DFT results

When an O interstitial defect (O_{i}) in wurtzite GaN (space group P63mc) (total magnetic moment 1 μB for q = -1 and 0 μB for q = -2, metastable configuration at q = -2) is calculated with HISS (remark: one charge is never the lowest (negative U)), the mass-weighted structural difference ΔQ = (Σ mi ΔR_i²)^½ between charge states -1 and -2 is 3.10 amu^½ Å and the largest single-atom relaxation between charge states -1 and -2 is 0.44 angstrom.
When a C interstitial defect (C_{i}) in β-Si3N4 (total magnetic moment 1 μB for q = +1 and 2 μB for q = 0, metastable configuration at q = +1) is calculated with HSE06 hybrid DFT, the mass-weighted structural difference ΔQ = (Σ mi ΔR_i²)^½ between charge states +1 and 0 is 8.62 amu^½ Å and the largest single-atom relaxation between charge states +1 and 0 is 2.02 angstrom.
We ran r2SCAN meta-GGA on B on Si's site next to a vacancy of C in 4H-SiC (space group P63mc) (on the hexagonal site of C and the quasi-cubic site of Si, net spin 0 μB at charge +1 and 1 μB at charge 0, in a metastable form at charge +1) and found that its mass-weighted structural difference ΔQ = (Σ mi ΔR_i²)^½ between charge states +1 and 0 is 1.44 amu^½ Å and its largest single-atom relaxation between charge states +1 and 0 is 0.16 angstrom.
When interstitial Ru in monoclinic HfO2 (space group P21/c) (net spin 2 μB at charge +4 and 1 μB at charge +3) is calculated with r2SCAN meta-GGA (remark: an unsure charge correction), the mass-weighted structural difference ΔQ = (Σ mi ΔR_i²)^½ between charge states +4 and +3 is 2.18 amu^½ Å and the largest single-atom relaxation between charge states +4 and +3 is 0.12 angstrom.
We ran DD-r2SCAN on the As-vacancy pair (As_{Si}–V_{Si}) in diamond cubic Si (space group Fd-3m) (spin magnetic moments of 1 and 0 μB in charge states 0 and -1, respectively) (remark: the spin is unsure) and found that its mass-weighted structural difference ΔQ = (Σ mi ΔR_i²)^½ between charge states 0 and -1 is 4.20 amu^½ Å and its largest single-atom relaxation between charge states 0 and -1 is 0.42 angstrom.
We ran r2SCAN meta-GGA on Cr substituting for Zr (Cr_{Zr}) in baddeleyite (ZrO2) (spin magnetic moments of 2 and 3 μB in charge states 0 and -1, respectively) and found that its mass-weighted structural difference ΔQ = (Σ mi ΔR_i²)^½ between charge states 0 and -1 is 1.86 amu^½ Å and its largest single-atom relaxation between charge states 0 and -1 is 0.13 angstrom.
We ran HSE06 hybrid DFT on Zr substituting for Al (Zr_{Al}) in w-AlN (spin magnetic moments of 0 and 1 μB in charge states +1 and 0, respectively) and found that its mass-weighted structural difference ΔQ = (Σ mi ΔR_i²)^½ between charge states +1 and 0 is 1.79 amu^½ Å and its largest single-atom relaxation between charge states +1 and 0 is 0.16 angstrom.
We ran HSE06 hybrid DFT on O substituting for P (O_{P}) in zinc-blende GaP (spin magnetic moments of 1 and 0 μB in charge states 0 and -1, respectively) and found that its mass-weighted structural difference ΔQ = (Σ mi ΔR_i²)^½ between charge states 0 and -1 is 8.33 amu^½ Å and its largest single-atom relaxation between charge states 0 and -1 is 0.71 angstrom.